First-principles data

Compound, System, Method, Remark, Result
β-Si3N4(0001) with 6.0 NH2 and 6.0 NH per nm², "etch step (*N)2SiF2 + H(g) → (*N)SiHF2 + *N• (H• breaking the Si-N back bond, from the Si side; once the site has reacted with 1 HF; the site also has a dative bond to *NH2), 1.50 nm² cell", r²SCAN+rVV10, this method missed its lab check on barriers; a lower path may exist; semilocal DFT tends to lower or remove radicals' barriers, activation barrier (from the adsorbed state) 0.44 eV; transition-state energy (relative to the separated reactants) 0.28 eV; reverse barrier 0.03 eV; overall barrier (largest rise from any state to a later one) 0.44 eV
bare Si(001)-2×1 surface, "reaction SiH3CH3(g) → SiH2CH3* + H* (dissociative adsorption) at the two atoms of one dimer (bare Si and bare Si), surface cell area 2.36 nm²", HSE06-D3(BJ)//r²SCAN+rVV10, r2SCAN+rVV10 missed its lab check on barriers, activation barrier (from the adsorbed state) 0.38 eV; transition-state energy (relative to the separated reactants) -0.35 eV; reverse barrier 2.06 eV; overall barrier (largest rise from any state to a later one) 0.38 eV
α-cristobalite SiO2(101) with a surface fluorine density of 4.9 nm⁻², "etch step (*O)2SiF2 + CHF3(g) → (*O)SiF3 + *OCHF2 (CHF3 breaking the Si-O back bond; once the site has reacted with 1 HF), 1.63 nm² supercell", HSE06-D3(BJ)//r²SCAN+rVV10 with a CCSD(T) cluster correction, r2SCAN+rVV10 missed its lab check on barriers, activation barrier (from the adsorbed state) 2.99 eV; transition-state energy (relative to the separated reactants) 2.80 eV; reverse barrier 2.61 eV; overall barrier (largest rise from any state to a later one) 2.99 eV
organosilicate glass (SiCOH) with two methyl groups to three Si (modelled as Si27C18O45H54), "reaction Si-O + H2S → Si-SH + H-O of one molecule with one Si-O bond, at one 1.64 Å bond picked for a low product, with the attacked Si bonded to 3 O and 1 C, and the leaving O to 2 Si at an angle of 134° to the bond", r²SCAN+rVV10, "barely checked against measurements; the glass is a bond-switching model; probably about 0.2 eV too low, to judge by coupled cluster on molecules", activation barrier (from the molecule's lowest state beside the bond) 2.02 eV